DFT results

We ran vdW-DF2 on PbRuO3 (P21/m) and found that its calculated minimum direct energy gap is 0.598 eV.
When C10H12N2O8S2 (P-1, No. 2) (under biaxial strain of +2% in the (001) plane, other dimensions fixed) is calculated with LDA, the calculated minimum direct energy gap is 3.028 eV.
We ran GGA-PBEsol on Ga5P3As2 (C2) (-1% biaxial strain in the (010) plane) and found that its calculated minimum direct energy gap is 1.295 eV. Experimentally, GaP0.6As0.4 (alloy, F-43m) has a smallest direct gap of 2.16 eV (polycrystal, 1e+17 carriers per cm³, 300 K, electroreflectance).
When Zn4O3S (I-42m, No. 121) (under uniaxial strain of +1.6% in the [110] direction) is calculated with HSE, the calculated minimum direct energy gap is 2.270 eV, the harmonic mean of the directional hole effective masses is 0.621 m₀, the strain energy is 1.147 meV per atom and the longitudinal stress in uniaxial tension (+) or compression (−) is 1.758 GPa.
When BeZn3Se2Te2 (Pmm2) is calculated with HSE, the calculated minimum direct energy gap is 2.344 eV and the optical transition energy (median) is 5.960 eV.
We ran r²SCAN on B3Sb2As (P3m1, No. 156) and found that its calculated minimum direct energy gap is 1.166 eV.
When C10H4Br2N4S4 (P21/c) (at 4 GPa) is calculated with DD-RSH-CAM, the calculated minimum direct energy gap is 2.513 eV.
We ran GGA-PBEsol on Zr4Rh4SbAs3 (P-43m) (-1.5% uniaxial strain along [001]) and found that its calculated minimum direct energy gap is 1.296 eV.